vdW-DF run on O₅Ti₃Zr₂ (space group C2/m) (remark: doubtful: it includes the strain energy of another functional's geometry) finished: energy of mixing from TiO and ZrO in the C2/m structure = 55.11 meV/atom